{"compound": "Si(100)-2×1 fully covered by Br-Si-Si-Br dimers", "system": "one impact of a neutral 35 eV Ar atom, incident along the normal, aimed at a point 0.1 Å from the highest Si atom, on a line that passes 0.77 Å from Br 2.1 Å above the top and 0.10 Å from Si at the top, slab at 0 K", "method": "r²SCAN molecular dynamics", "remark": "one trajectory, not a mean", "max. Ar depth relative to the highest host atom (positive below, negative above) [Å]": -2.85, "distance of closest approach between the projectile and any Br atom [Å]": 1.55, "distance of closest approach between the projectile and any Si atom [Å]": 3.02, "maximum recoil energy of any Si target atom [eV]": 1.45, "maximum recoil energy of any Br target atom [eV]": 17.97}
{"compound": "cubic tantalum", "space_group": "Im-3m", "system": "vacancy-mediated migration of titanium, substituting for Ta, as a complex with a vacant Ta site", "method": "PBEsol on r²SCAN geometries", "remark": "the same calculation in r2SCAN missed its lab check on differences between solutes", "activation energy of diffusion with equilibrium vacancies [eV]": 3.93, "diffusion activation energy at constant vacancy concentration [eV]": 0.66}